According to PBE0-D3(BJ), the gas-phase reaction Ge2H6 → GeH3 + GeH3 has a BDE at 298 K of 285.5 kJ mol⁻¹ and an entropy change of the reaction at 298 K and 1 bar of 161 J/(mol K). At the ωB97M(2)//PBE0-D3(BJ) level, the gas-phase reaction YCl3(NMe3) → YCl3 + NMe3 (remark: not checked against measurements) shows a BDE at 298 K of 170.3 kJ mol⁻¹. According to ωB97M(2)//PBE0-D3(BJ), the gas-phase reaction IrCl → Ir + Cl (remark: not checked against measurements; spin-orbit coupling is treated only roughly) has a BDE at 298 K of 337.6 kJ mol⁻¹. According to ωB97M-V//PBE0-D3(BJ), the gas-phase reaction GeMe(OH)3 → GeMe(OH)2 + OH (remark: not checked against measurements) has a BDE at 298 K of 442.2 kJ mol⁻¹, a reaction Gibbs energy, ΔrG, at T = 298 K and p = 1 bar of 393 kJ mol⁻¹, a reaction Gibbs energy, ΔrG, at T = 500 K and p = 1 bar of 359 kJ mol⁻¹ and a reaction Gibbs energy, ΔrG, at T = 700 K and p = 1 bar of 325 kJ mol⁻¹.